DFT results

r²SCAN gives an In atom (with a share of the trapped electrons; neighbours O at 2.13, 2.14, 2.17 and 2.52 Å; nearest metal Ga at 2.73 Å; 2.66 Å from the defect) at interstitial H (charge -1; as a hydroxyl; nearest metals Ga at 2.4 Å, Zn at 2.6 Å, In at 2.7 Å, In at 2.7 Å and Zn at 3.0 Å) in amorphous multicomponent oxide with In, Ga and Zn cations in a mole ratio of 1:3:6 (remark: such values missed their lab check, which had only other elements; a learned potential made the glass; metals trap two of the electrons, and in HSE06 such forms are almost never as stable as charge +1) a quadrupole coupling C_Q of ¹¹⁵In of 329 MHz and a field-gradient asymmetry η of 0.38.
HSE06 on r2SCAN geometries predicts that an In atom (bonded to 5 O; 2.12 Å from the defect) at an O vacancy holding one H (charge +1; as H on metal; the missing O was bonded to 3 In and 1 Ga; nearest metals In at 1.9 Å, In at 2.1 Å, Ga at 2.4 Å, In at 2.4 Å and Ga at 3.3 Å) in a-InGaZnO4 (remark: such values missed their lab check, which had only other elements; a learned potential made the glass; includes a lasting rearrangement of the glass; the sign means little, as η is near 1) has a quadrupole coupling C_Q of ¹¹⁵In of 183 MHz.
r2SCAN with semicore states gives an In atom (bonded to 6 O at 2.09 to 2.43 Å) in amorphous multicomponent oxide with In, Ga and Zn cations in a mole ratio of 2:2:1 (quenched sample no. 2, free of defects) (remark: such values missed their lab check, which had only other elements; a learned potential made the glass; the sign means little, as η is near 1) a quadrupole coupling C_Q of ¹¹⁵In of 177 MHz.
LAK on r2SCAN geometries predicts that an In atom (bonded to 4 O; to 5 O without the defect; 2.38 Å from the defect) at an O vacancy (charge 0; the missing O was bonded to 3 In and 1 Zn; nearest metals In at 2.0 Å, In at 2.4 Å, Zn at 2.6 Å, In at 2.8 Å and Zn at 3.4 Å) in amorphous In-Zn oxide (In:Zn = 1:1) (remark: such values missed their lab check, which had only other elements; a learned potential made the glass) has a quadrupole coupling C_Q of ¹¹⁵In of 149 MHz.
r2SCAN with semicore states gives an In atom (bonded to 6 O at 2.12 to 2.39 Å) in amorphous multicomponent oxide with In, Ga and Zn cations in a mole ratio of 4:2:3 (quenched sample no. 4, free of defects) (remark: such values missed their lab check, which had only other elements; a learned potential made the glass) a quadrupole coupling C_Q of ¹¹⁵In of -187 MHz.
LAK on r2SCAN geometries gives an In atom (bonded to 5 O at 2.05 to 2.37 Å) in amorphous multicomponent oxide with In, Ga and Zn cations in a mole ratio of 10:1:1 (quenched sample no. 3, free of defects) (remark: such values missed their lab check, which had only other elements; a learned potential made the glass) a quadrupole coupling C_Q of ¹¹⁵In of -132 MHz.
HSE06 on r2SCAN geometries gives an In atom (bonded to 6 O; 3.99 Å from the defect) at interstitial H (charge -1; as a hydroxyl; nearest metals In at 2.6 Å, In at 2.7 Å, In at 2.8 Å, In at 2.9 Å and In at 3.0 Å) in amorphous In2O3 (remark: such values missed their lab check, which had only other elements; a learned potential made the glass; metals trap two of the electrons, and in HSE06 such forms are almost never as stable as charge +1; includes a lasting rearrangement of the glass) a quadrupole coupling C_Q of ¹¹⁵In of -202 MHz.
r²SCAN gives an In atom (bonded to 5 O; 2.74 Å from the defect) at an O vacancy holding one H (charge +1; as H on metal; the missing O was bonded to 2 In and 2 Ga; nearest metals Ga at 1.8 Å, Ga at 2.2 Å, In at 2.3 Å, In at 2.7 Å and Ga at 3.5 Å) in amorphous indium gallium oxide with an atomic In:Ga ratio of 1:2 (remark: such values missed their lab check, which had only other elements; a learned potential made the glass; includes a lasting rearrangement of the glass) a quadrupole coupling C_Q of ¹¹⁵In of 479 MHz and a field-gradient asymmetry η of 0.65.
HSE06 on r2SCAN geometries gives an In atom (bonded to 6 O at 2.05 to 2.29 Å) in amorphous In-Ga oxide (In:Ga = 3:1) (defect-free, quenched sample 2) (remark: such values missed their lab check, which had only other elements; a learned potential made the glass) a quadrupole coupling C_Q of ¹¹⁵In of -240 MHz.
LAK on r2SCAN geometries gives an In atom (bonded to 6 O at 2.03 to 2.47 Å) in amorphous In-Ga oxide (In:Ga = 1:1) (defect-free, quenched sample 3) (remark: such values missed their lab check, which had only other elements; a learned potential made the glass) a quadrupole coupling C_Q of ¹¹⁵In of 209 MHz.
LAK on r2SCAN geometries predicts that an In atom (bonded to 6 O at 2.14 to 2.31 Å) in amorphous multicomponent oxide with In, Ga and Zn cations in a mole ratio of 3:1:2 (quenched sample no. 1, free of defects) (remark: such values missed their lab check, which had only other elements; a learned potential made the glass) has a quadrupole coupling C_Q of ¹¹⁵In of 140 MHz.
HSE06 on r2SCAN geometries predicts that an In atom (bonded to 5 O; 3.51 Å from the defect) at an O vacancy holding one H (charge +1; as H on metal; the missing O was bonded to 3 In; nearest metals In at 1.8 Å, In at 2.1 Å, In at 3.5 Å, In at 3.6 Å and In at 3.6 Å) in amorphous indium zinc oxide with an atomic In:Zn ratio of 2:1 (remark: such values missed their lab check, which had only other elements; a learned potential made the glass; includes a lasting rearrangement of the glass) has a quadrupole coupling C_Q of ¹¹⁵In of -202 MHz.
r²SCAN predicts that an In atom (bonded to 5 O at 2.04 to 2.26 Å) in amorphous multicomponent oxide with In, Ga and Zn cations in a mole ratio of 4:1:1 (quenched sample no. 1, free of defects) (remark: such values missed their lab check, which had only other elements; a learned potential made the glass) has a quadrupole coupling C_Q of ¹¹⁵In of 226 MHz and a field-gradient asymmetry η of 0.72.
r²SCAN gives an In atom (bonded to 6 O; 2.25 Å from the defect) at an O vacancy holding two H (charge 0; as two H on metals; the missing O was bonded to 4 In; nearest metals In at 2.3 Å, In at 2.6 Å, In at 2.6 Å, In at 2.8 Å and Zn at 3.0 Å) in amorphous indium zinc oxide with an atomic In:Zn ratio of 1:2 (remark: such values missed their lab check, which had only other elements; a learned potential made the glass) a quadrupole coupling C_Q of ¹¹⁵In of -130 MHz and a field-gradient asymmetry η of 0.65.
r²SCAN gives an In atom (bonded to 5 O; 2.40 Å from the defect) at interstitial H (charge -1; as a hydroxyl; nearest metals Zn at 2.1 Å, In at 2.4 Å, Zn at 2.5 Å, Zn at 2.6 Å and Zn at 2.9 Å) in amorphous multicomponent oxide with In, Ga and Zn cations in a mole ratio of 5:1:6 (remark: such values missed their lab check, which had only other elements; a learned potential made the glass; the structure isn't a minimum in HSE06; it may ionize in a larger cell; metals trap two of the electrons, and in HSE06 such forms are almost never as stable as charge +1; includes a lasting rearrangement of the glass) a quadrupole coupling C_Q of ¹¹⁵In of 245 MHz and a field-gradient asymmetry η of 0.52.
LAK on r2SCAN geometries gives an In atom (neighbours O at 2.16, 2.21, 2.23, 2.24 and 2.37 Å; H at 1.87 Å; nearest metal Ga at 3.12 Å; 1.87 Å from the defect) at interstitial H (charge -1; as H on metal; nearest metals In at 1.9 Å, In at 2.0 Å, Ga at 2.8 Å, Ga at 3.0 Å and In at 3.5 Å) in amorphous multicomponent oxide with In, Ga and Zn cations in a mole ratio of 3:2:1 (remark: such values missed their lab check, which had only other elements; a learned potential made the glass; the structure isn't a minimum in HSE06; usually not the lowest form at this charge) a quadrupole coupling C_Q of ¹¹⁵In of 203 MHz and a field-gradient asymmetry η of 0.88.